At the transition-state theory on optB88-vdW//r²SCAN+rVV10 (no better than guessing on published processes) level, the initial uptake of tricarbonyl(cycloheptatriene)molybdenum after the inhibitor 3-hexyne (100 Pa; a full layer wherever it stays) on bare Mo(110) versus amorphous Si3N4 with 4.3 NH2 and 4.3 NH per nm² (precursor at 10 Pa) (remark: r2SCAN+rVV10 missed its lab check on sticking probabilities; first steps on ideal surfaces, not a film's selectivity; one patch of a glass that a learned potential made; the slab has a lower form; this approach missed its lab check on selectivity; uptake on Mo(110) is rough) shows a lg of the substrate-to-substrate uptake rate ratio, Mo(110) divided by Si3N4, T = 150 °C of -14.3, a lg of the substrate-to-substrate uptake rate ratio, Mo(110) divided by Si3N4, T = 250 °C of -12.1 and a lg of the substrate-to-substrate uptake rate ratio, Mo(110) divided by Si3N4, T = 350 °C of -10.6.
At the PBEsol level, ruthenium at an interstitial site in Co1 Si2 in Fm-3m (remark: not checked against measurements) shows a relative formation energy of Ru (most stable site = 0) under extreme Co-rich conditions, at which a native defect forms at no energy cost of 0.00 eV, a relative formation energy of Ru (most stable site = 0) under extreme Si-rich conditions, at which a native defect forms at no energy cost of 0.27 eV and a ΔEf relative to the most stable Ru site (midpoint chemical potentials) of 0.00 eV.
At the r²SCAN+rVV10//rev-vdW-DF2 level, an adlayer of SiH on Rh(111) (1.01 nm² cell) (remark: the slab's lower magnetic state isn't used) shows an average formation energy per adsorbate at a coverage of 15.9 nm⁻², relative to gas-phase SiH4 and H2 of -1.05 eV.
According to r2SCAN, substitutional Fe on the In sublattice at an anti-phase boundary on (110) in As1 In1 in F-43m (laterally displaced from the ideal structure, net charge 0 e (e > 0)) has a Bader charge on Fe at the site closest to the fault plane of 0.68 e, a nearest-neighbour distance of Fe at the site closest to the fault plane of 2.423 Å, an iron Bader net charge away from the fault (bulk-like site) of 0.86 e, a distance between Fe and its closest neighboring atom, far from the fault of 2.461 Å and a defect relaxation volume away from the fault, in the bulk-like region of -14.2 Å^3.
According to r2SCAN, an In atom (bonded to 6 O; 3.91 Å from the defect) at an O vacancy holding one H (charge +1; as H on metal; the missing O was bonded to 1 In and 3 Zn; nearest metals Zn at 1.8 Å, In at 2.1 Å, Zn at 2.4 Å, Zn at 2.4 Å and In at 3.6 Å) in amorphous 5:1:6 indium-gallium-zinc oxide (remark: such values missed their lab check, which had only other elements; a learned potential made the glass) has a ¹¹⁵In C_Q of 168 MHz and an asymmetry ηQ of the quadrupole coupling tensor of 0.87.
At the ωB97M-V//ωB97X-D3(BJ) level, the gas-phase dissociation InFCl⁻ → InF⁻ + Cl (remark: not checked against measurements) shows a ΔE_diss(0 K) of 4.80 eV.
According to rev-vdW-DF2 with HSE06 band edges, H on F's site in CaF2 in Fm-3m (with the pure elements as reservoirs) (remark: not checked against measurements) has a defect formation energy at mid-gap of 5.24 eV and a lowest-formation-energy charge state at midgap of 0.00 e.
According to rev-vdW-DF2, SiH3 adsorbed on Si-terminated C54-TiSi2(111) precovered with 10.3 Cl per nm² (1.36 nm² cell) (remark: this method missed its lab check on clean surfaces; the surface itself rearranges; the layer rearranges into a lower form than its reference; the layer has a lower arrangement that the search missed; may include a further rebuilding of the surface) has a formation energy referenced to gas-phase SiH4 and H2 of 0.27 eV and a shift in adsorption energy vs. the clean surface (positive if weaker) of 0.67 eV.
According to RPBE, Zr on Ru's site in RuAl in Pm-3m (remark: not checked against measurements; may not be converged with the cell's size) has a relative formation energy of Zr (most stable site = 0) under extreme Ru-rich conditions, at which a native defect forms at no energy cost of 2.40 eV, a relative formation energy of Zr (most stable site = 0) under extreme Al-rich conditions, at which a native defect forms at no energy cost of 0.32 eV and a ΔEf relative to the most stable Zr site (midpoint chemical potentials) of 1.36 eV.
At the HSE06 level, tungsten at an interstitial site in monoclinic HfO2 in P2_1/c (charge -3, spin 1/2, about C1 symmetry, nucleus: O with 3 Hf at 2.05 to 2.09 Å, 3.0 Å from the atom with the most spin) (remark: this charge is never the stable one) shows a ¹⁷O HFC principal value Aii (lowest in magnitude) of -31.7 MHz, a principal component of A(¹⁷O) with the second-largest magnitude of -31.8 MHz, a ¹⁷O HFC principal value Aii (greatest in magnitude) of -56.1 MHz and a core contribution to the ¹⁷O Fermi contact term of 6.21 MHz.
At the r2SCAN level, an O atom (bonded to 1 In, 1 Ga and 1 Zn; 3.62 Å from the defect) at an O vacancy holding two H (charge 0; as two H on metals; the missing O was bonded to 2 In, 1 Ga and 1 Zn; nearest metals Ga at 1.7 Å, Zn at 2.1 Å, In at 2.5 Å, In at 2.8 Å and Ga at 2.9 Å) in amorphous InGaZnO4 of low density (5.53 g/cm³) (remark: not checked against measurements; a learned potential made the glass; with the core hole its sign may differ) shows an initial-state chemical shift of the O 1s binding energy from its mean in the defect-free film of -0.26 eV and an initial-state O 1s core-level binding energy shift relative to the same atom in the defect-free structure of -0.07 eV.
According to r²SCAN+rVV10 on rescaled rev-vdW-DF2 geometries, Si in place of one Ru atom 4.6 Å below the Ru(10-10) surface (remark: the same calculation in rev-vdW-DF2 missed its lab check on pure metals) has a formation energy of substitutional Si on the Ru site (referenced to the elemental solids) of -0.36 eV.
At the r2SCAN level, the Si-decorated Σ9 (221)[1-10] symmetric tilt grain boundary in bcc Mo (Mo-site substitution, solute areal density 1.12 nm⁻²) shows a closest Si-Mo approach of 2.40 Å, a net Bader charge of the Si solute atom of -0.59 e and a grain boundary expansion relative to the clean boundary, measured along the boundary normal of -0.05 Å.
According to PBE0-D3(BJ) on r²SCAN+rVV10 geometries, one N2 molecule in amorphous SiBCN with 8% H (modelled as Si28B24N54C8H10) (remark: not checked against measurements; the glass is a bond-switching model; for the intact gas, which may also react with the glass; in some cells counted from a lower form of the glass) has a median lowest-site insertion energy E_ins (5 cells, free-gas reference, negative = bound) of -0.33 eV.
At the r²SCAN+rVV10 on r²SCAN geometries level, the recoil ejection of Cl from the surface of initially bare Cu(111), then modified (added Cl: 4.6 per nm²) (kick along the outward normal to the Cl atom, which has 3 Cl-Cu bonds to the surface and is outermost, 0.66 nm² cell at 0 K) (remark: the same calculation in r2SCAN missed its lab check on differences between elements' cohesive energies) shows a neutral Cl removal energy at frozen geometry of 3.64 eV.
At the HSE06 on r²SCAN+rVV10 geometries level, ZrO2 in the antipolar Pbca structure, dual-substituted on the cation sublattice with 3.12% Sc and 3.12% Ta (zero pressure, one Zr30ScTaO64 SQS) (remark: not checked against measurements) shows a calculated VBM–CBM gap (counting any defect levels) of 5.24 eV.